First-principles data

Q: What does HSE give for C12H10N2O5Pb [Cc]?
A: The theoretical direct gap Eg^dir is 4.16 eV, the theoretical band gap including spin-orbit coupling is 4.11 eV and the theoretical Eg^dir (with SOC) is 4.12 eV.

Q: What does r²SCAN give for intermetallic Hf2Cu2Zn [P4/mbm]?
A: The dNN(Cu–Cu) is 2.46 Å, the NN Hf–Cu separation is 2.63 Å and the NN Cu–Zn separation is 2.69 Å.

Task: estimate the r²SCAN result for Sc2ZrPd4Si4 (scandium zirconium palladium silicide) [Immm].
Answer: Sc 3d PDOS at EF (states/eV/Sc atom) 0.75, Zr 4d PDOS at EF (states/eV/Zr atom) 1.34, Pd 4d PDOS at EF (states/eV/Pd atom) 0.37 and Si 3p PDOS at EF (states/eV/Si atom) 0.43

Q: What does r²SCAN give for intermetallic LaTi2Sn [Cmcm]?
A: The fractional change in magnetic moment per fractional change in volume is 2.44 and the bulk modulus is 72.1 GPa.

Q: What does r²SCAN give for intermetallic TiFe4Al8 [I4/mmm]?
A: The λ at the reflectance dip is 440 nm and the R at the reflectance dip is 43 %.

Task: estimate the r²SCAN result for P2 Si2 Zr5 [Cmce].
Answer: average Bader charge of Zr 1.39 e, average Bader charge of Si -1.65 e and average Bader charge of P -1.83 e

Q: What does r²SCAN give for As1 Se1 Th1 [P4/nmm]?
A: The Th 6d PDOS at EF (states/eV/Th atom) is 0.29, the Th 5f PDOS at EF (states/eV/Th atom) is 0.32, the As 4s PDOS at EF (states/eV/As atom) is 0.023, the As 4p PDOS at EF (states/eV/As atom) is 0.25 and the Se 4p PDOS at EF (states/eV/Se atom) is 0.032.

Q: What does r²SCAN give for MgPd8P2 (magnesium palladium phosphide) [C2/m]?
A: The Im ε_inter at ħω = 3 eV is 10 and the Im ε_inter at ħω = 5 eV is 6.0.

Q: What does r²SCAN give for BaNi3Ag2 [P6/mmm]?
A: The mean Bader atomic volume of barium is 23.4 Å3, the mean Bader atomic volume of nickel is 15.8 Å3 and the mean Bader atomic volume of silver is 18.1 Å3.

Task: estimate the r²SCAN+rVV10 result for manganese tetrathiomolybdate (MnMoS4) [Cmm2].
Answer: NN Mn–S separation 2.31 Å and NN Mo–S separation 2.36 Å

Task: estimate the r²SCAN result for intermetallic Sc3Hf4Zr [Pmm2].
Answer: E_form 0.05 eV atom⁻¹

Q: What does r²SCAN give for intermetallic LaY3Ag4 [P4/mmm]?
A: The NN Y–Ag separation is 3.12 Å and the NN La–Ag separation is 3.25 Å.